The reaction O-[C4H12NSi]* + HfCp2Me2 → O-Hf(C5H5)2Me* + [C4H12NSi]Me (HfCp2Me2 = bis(cyclopentadienyl)dimethylhafnium) at a full inhibitor layer of bis(dimethylamino)dimethylsilane (bound by SiMe2(NMe2)2 + H* → SiC4H12N* + C2H7N; 1.7 per nm²) on a-HfO2 (6.7 OH/nm²) (1.19 nm² of surface per supercell) was studied in r2SCAN+rVV10 (remark: not checked against measurements; a higher saddle may lie on the way; from a constrained structure, not a true saddle; one patch of a glass that a learned potential made), where its transition-state level, with the zero of energy at the separated reactants equals 2.75 eV and its activation barrier from the adsorbed state equals 3.37 eV.
Within optB88-vdW//r2SCAN+rVV10, the reaction RuO4 → RuO4* (between the inhibitors) at a full inhibitor layer of benzotriazole (bound by benzotriazole → C6H4N3* + ½ H2; 5.0 per nm²) on bare TiN(100) slab (1.78 nm² of surface per supercell) (remark: not checked against measurements; the top may be a constrained point on the way into the layer) is found to have a transition-state level, with the zero of energy at the separated reactants of 2.37 eV.
Within ωB97M-V//r2SCAN+rVV10, the reaction [C2H3O2]* + Hf(NMe2)4 → NMe2* + [C2H3O2]Hf(NMe2)3 (Hf(NMe2)4 = tetrakis(dimethylamido)hafnium) at a full inhibitor layer of acetic acid (bound by AcOH + OH* → C2H3O2* + H2O; 0.7 per nm²) on SiOCH model surface of methylated a-SiO2 (2.8 Si-CH3/nm², 1.4 OH/nm²) (1.45 nm² of surface per supercell) (remark: not checked against measurements; a higher saddle may lie on the way; an unconfirmed saddle; one patch of a glass that a learned potential made; the slab may have a lower form) is found to have a transition-state level, with the zero of energy at the separated reactants of 0.06 eV and an activation barrier from the adsorbed state of 0.95 eV.
The reaction HfI4 → HfI3* + I* at a full inhibitor layer of (dimethylamino)trimethylsilane (bound by SiMe3(NMe2) → SiC5H14N* + ½ H2; 2.0 per nm²) on bare W(110) (1.48 nm² cell) was studied in optB88-vdW//r2SCAN+rVV10 (remark: not checked against measurements; the inhibitors move aside, over an unknown barrier; the top may be a constrained point on the way into the layer), where its transition-state level, with the zero of energy at the separated reactants equals -0.49 eV and its ΔETS = ETS(with inhibitor) − ETS(without inhibitor), best site on each surface equals 3.98 eV.
Within ωB97M-V//r2SCAN+rVV10, the reaction [C2H3O2]* + HfCp2Me2 → Me* + [C2H3O2]Hf(C5H5)2Me (HfCp2Me2 = bis(cyclopentadienyl)dimethylhafnium) at a full inhibitor layer of acetic acid (bound by AcOH + NH2* → C2H3O2* + NH3; 4.3 per nm²), less one molecule per cell, on amorphous Si3N4 with 4.3 NH2 and 4.3 NH per nm² (1.16 nm² cell) (remark: not checked against measurements; its edge-sharing tetrahedra may be unusually reactive; one patch of a glass that a learned potential made; the slab has a lower form) is found to have a transition-state level, with the zero of energy at the separated reactants of 1.20 eV, an activation barrier from the adsorbed state of 2.26 eV, a reaction energy from the separated reactants to the adsorbed products of -1.54 eV and a reaction energy from the separated reactants to the separated products of -0.75 eV.
Within r2SCAN+rVV10, the reaction C4H10O3P* + H2 → BuPO3H2 + H* at a full inhibitor layer of butylphosphonic acid (bound by BuPO3H2 → PC4H10O3* + ½ H2; 5.7 per nm²) on clean Ru(0001) surface (1.57 nm² of surface per supercell) (remark: this method missed its lab check on layers' densities and losses) is found to have a transition-state level, with the zero of energy at the separated reactants of 0.60 eV, a reaction energy from the separated reactants to the adsorbed products of 0.47 eV and an overall reaction energy, separated reactants to separated products (annealed surface) of 1.28 eV.
The reaction [C2H5O]* + Mo(PhEt)2 → [C2H5O]Mo(PhEt)* + PhEt (Mo(PhEt)2 = bis(ethylbenzene)molybdenum) at a full inhibitor layer of ethanol (bound by EtOH → C2H5O* + ½ H2; 5.9 per nm²), less one molecule per cell, on bare Mo(110) (1.54 nm² cell) was studied in r2SCAN+rVV10 (remark: not checked against measurements; from a constrained structure, not a true saddle; the reference layer relaxed to a lower form), where its transition-state level, with the zero of energy at the separated reactants equals 2.09 eV and its activation barrier from the adsorbed state equals 2.89 eV.
Within r2SCAN+rVV10, the reaction Ru(EtCp)2 → C14H17Ru* + H* (by C-H scission; Ru(EtCp)2 = bis(ethylcyclopentadienyl)ruthenium) at a full inhibitor layer of hexanethiol (bound by HexSH → C6H13S* + ½ H2; 6.1 per nm²) on bare Cu(111) (1.48 nm² cell) (remark: not checked against measurements; a surface atom is drawn up, over an unknown barrier; from a constrained structure, not a true saddle) is found to have a transition-state level, with the zero of energy at the separated reactants of 5.73 eV, an activation barrier from the adsorbed state of 6.19 eV and a ΔETS = ETS(with inhibitor) − ETS(without inhibitor), best site on each surface of 5.77 eV.
The reaction O-H* + AlMe2(OiPr) → O-AlMe2* + iPrOH (AlMe2(OiPr) = isopropoxodimethylaluminium) at a full inhibitor layer of (dimethylamino)trimethylsilane (bound by SiMe3(NMe2) + H* → SiC3H9* + C2H7N; 2.7 per nm²), less one molecule per cell, on a-Al2O3 (7.2 OH/nm²) (1.11 nm² of surface per supercell) was studied in ωB97M-V//r2SCAN+rVV10 (remark: not checked against measurements; one patch of a glass that a learned potential made; the slab has a lower form), where its transition-state level, with the zero of energy at the separated reactants equals -2.37 eV, its activation barrier from the adsorbed state equals 0.06 eV, its ΔETS = ETS(with inhibitor) − ETS(without inhibitor), best site on each surface equals -0.04 eV, its reaction energy from the separated reactants to the adsorbed products equals -2.44 eV and its reaction energy from the separated reactants to the separated products equals -1.66 eV.
Within ωB97M-V//r2SCAN+rVV10, the reaction O-H* + MoOCl4 → O-MoCl4(OH)* on a-Ta2O5 (4.7 OH/nm²) (1.27 nm² of surface per supercell) (remark: r2SCAN+rVV10 missed its lab check on barriers; one patch of a glass that a learned potential made; the slab has a lower form) is found to have a transition-state level, with the zero of energy at the separated reactants of -0.57 eV.